Computed values

With GGA-PBE, we obtain for Sn4S7Se (R3m) (ε_[0001] = +2%, uniaxial) (remark: doubtful) a directionally averaged hole effective mass (harmonic mean) of 0.938 mₑ.